Compound, Symmetry, Theory, Remark, Result
SnSbTe2, #123, r2SCAN+rVV10, -, mean atomic volume 31.2 Å^3/atom
InAl2CrS6, #15, r²SCAN, -, band-gap shift per unit pressure 40.2 meV/GPa; theoretical derivative of the band gap with respect to ln V -3.18 eV; theoretical dE_g^dir/d ln V -2.29 eV; d ln M/d ln V 0.37; bulk modulus (K) 79.1 GPa
Y4Sc2C3S3, C2/c, r²SCAN, -, electron effective mass 0.31 m_0
C4H12Cl2CuN20, #104, r2SCAN+rVV10, -, hole effective mass along the c axis 0.52 m_0
Ba2NiCu3Si2, #156, r²SCAN, -, bulk modulus B0 68 GPa
CsCd4P3, P4/mmm, r2SCAN+rVV10 shifted to the HSE06 gap, -, static refractive index n(0) 3.08; high-frequency dielectric constant ε∞ 9.50; refractive index at 589 nm 3.64; birefringence Δn at long wavelengths 0.067; Δn(589 nm) 0.305; threshold energy for direct absorption of 1 per micrometer 1.44 eV
Rb2MgCdCl6, #166, r2SCAN+rVV10, -, E above hull 18 meV per atom; atomization energy per atom 3.32 eV per atom; ρ 3.24 g cm⁻³
Y2ZnGa, #225, r²SCAN, -, Y 4d partial density of states at the Fermi level per eV per Y atom 1.00; Zn 3d partial density of states at the Fermi level per eV per Zn atom 0.014; Ga 4s partial density of states at the Fermi level per eV per Ga atom 0.028; Ga 4p partial density of states at the Fermi level per eV per Ga atom 0.086
Pt3Cu2Au, Fddd, r²SCAN, -, 5d orbital population per Pt atom (occupied states) 9.1; occupied Pt 5d band center relative to the Fermi level -3.29 eV; 3d orbital population per Cu atom (occupied states) 9.8; occupied Cu 3d band center relative to the Fermi level -2.29 eV; 5d orbital population per Au atom (occupied states) 9.7; occupied Au 5d band center relative to the Fermi level -4.55 eV
Lu4Ir7Ge6, Im-3m, r²SCAN, "metallic, and in good metals electrons carry most of the heat", "electronic contribution to the thermal conductivity at 300 K (Wiedemann–Franz law) 19 W m-1 K-1; bulk/shear modulus ratio 1.67; vl 4.76 km/s; transverse elastic wave velocity vt 2.74 km/s; mean sound speed 3.05 km/s; Debye temperature 355 K; κL,min 0.87 W m-1 K-1"
La2CrSbO7, #74, r2SCAN+U, -, Vzz(Cr) -3.34 ×10²¹ V/m²; (Vxx − Vyy)/Vzz at the Cr site 0.53; size of the Cr NMR quadrupolar coupling CQ 12.1 MHz; position of the highest-frequency peak in the chromium NQR spectrum 6.34 MHz; Vzz(Sb) 11.6 ×10²¹ V/m²; (Vxx − Vyy)/Vzz at the Sb site 0.19
HoCu2Ge2, I4/mmm, r²SCAN, -, Bader volume averaged over Ho sites 16.4 Å^3; Bader volume averaged over Cu sites 13.9 Å^3; Bader volume averaged over Ge sites 19.1 Å^3
Cs2PaBr5Cl, I4mm, HSE06, -, theoretical E_gap 3.31 eV
Cu2ZrTeS2, C2/m, r²SCAN, -, mean atomic volume 21.2 Å^3/atom
Y2Ag3Cd3, #160, r²SCAN, -, 4d orbital population per Y atom (occupied states) 2.6; occupied Y 4d band center relative to the Fermi level -1.92 eV; 4d orbital population per Ag atom (occupied states) 9.8; occupied Ag 4d band center relative to the Fermi level -5.06 eV; 4d orbital population per Cd atom (occupied states) 9.9; occupied Cd 4d band center relative to the Fermi level -9.00 eV
TiVWMo3, P21/m, r²SCAN, -, mean atomic volume 15.3 Å^3/atom